{"formula": "Ca-Pt-Ga compound CaPtGa", "sg": "Pnma", "xc": "DFT-LDA", "remark": "doubtful: it includes the strain energy of another functional's geometry", "energy of formation [eV/atom]": -0.92}